Computed values

formula; space group; case; theory; remark; result
Co₂Ni₃Si₁₀; I4/mmm; under biaxial strain of -1.5% in the (001) plane; GFN1-xTB (tight binding); -; "energy relative to the unstrained cell 1.270 meV/atom; mean in-plane stress, positive in tension -0.340 GPa"
AgF; Pm3̄m; under biaxial strain of +1% in the (001) plane; PET-OMat-S (machine-learned potential); -; "energy relative to the unstrained cell 0.851 meV/atom; mean in-plane stress, positive in tension 1.036 GPa"
α-GaO₄P; P3₁21; [11̄00]–[0001] shear strain: +1.5%; DFT-PBEsol; -; "energy relative to the unstrained cell 0.267 meV/atom; shear stress 0.531 GPa"
Li₂NbO₇SrTa; I4mm; -1% strain applied along the [001] axis; MACE-MPA-0 (machine-learned potential); -; "energy relative to the unstrained cell 0.324 meV/atom; uniaxial stress, positive in tension -0.834 GPa"
W3Mo2; Fmmm; -2.4% biaxial strain in the (100) plane; EAM (force field); -; "energy relative to the unstrained cell 31.29 meV/atom; mean in-plane stress, positive in tension -13.16 GPa"
ordered GaP₀.₆As₀.₄; R3m; -4.5% [11̄00] uniaxial strain, lateral dimensions fixed; GFN1-xTB (tight binding); -; "energy relative to the unstrained cell 18.24 meV/atom; uniaxial stress, positive in tension -5.864 GPa"
AlGaInP₃; Imm2; under biaxial strain of +3% in the (001) plane; GFN1-xTB (tight binding); -; "energy relative to the unstrained cell 11.36 meV/atom; mean in-plane stress, positive in tension 2.545 GPa"
ordered InP₀.₈As₀.₂; Imm2; -1.5% strain applied along the [010] axis; GFN1-xTB (tight binding); -; "energy relative to the unstrained cell 1.296 meV/atom; uniaxial stress, positive in tension -1.007 GPa"
rutile SnO2; P42/mnm; +1% biaxial strain in the (001) plane; SevenNet-l3i5 (machine-learned potential); -; "energy relative to the unstrained cell 2.013 meV/atom; mean in-plane stress, positive in tension 2.518 GPa"
F₄Sn; I4/mmm; under biaxial strain of +1.6% in the (001) plane; PET-OMAD-S+D3(BJ) (machine-learned potential); -; "energy relative to the unstrained cell 5.663 meV/atom; mean in-plane stress, positive in tension 4.108 GPa"
Mn₅Si₃; P6₃/mcm; +2% [112̄0] uniaxial strain, lateral dimensions fixed; MACE-MPA-0 (machine-learned potential); -; "energy relative to the unstrained cell 3.591 meV/atom; uniaxial stress, positive in tension 4.679 GPa"
Cr₄FeMgO₈; Imm2; +1.5% [100] uniaxial strain, lateral dimensions fixed; SevenNet-0 (machine-learned potential); doubtful; "energy relative to the unstrained cell 1.625 meV/atom; uniaxial stress, positive in tension 3.166 GPa"
TiYZr₂; P3m1; under biaxial strain of -1.5% in the (0001) plane, other dimensions fixed; PET-OMAD-S (machine-learned potential); -; "energy relative to the unstrained cell 5.720 meV/atom; mean in-plane stress, positive in tension -2.782 GPa"
GaIn₅N₆; P3m1; -1% strain applied along the [0001] axis; GFN1-xTB (tight binding); -; "energy relative to the unstrained cell 0.577 meV/atom; uniaxial stress, positive in tension -1.104 GPa"
CoGa₃; P4₂/mnm; -1.5% [001] uniaxial strain, lateral dimensions fixed; DFT-PBE; -; "energy relative to the unstrained cell 1.480 meV/atom; uniaxial stress, positive in tension -2.176 GPa"
ordered MoS₀.₅SeTe₀.₅; P3m1; under biaxial strain of +1.5% in the (0001) plane, other dimensions fixed; DFT (LDA); -; "energy relative to the unstrained cell 6.471 meV/atom; mean in-plane stress, positive in tension 3.332 GPa"